Simulation summary

Q: What does HSE06+SOC give for p-type conduction in β-SrGe(PO4)2?
A: The maximum PF/τ at 300 K is 15 ×10¹⁰ W/(m K² s), the maximum PF/τ at 600 K is 29 ×10¹⁰ W/(m K² s) and the maximum PF/τ at 900 K is 37 ×10¹⁰ W/(m K² s).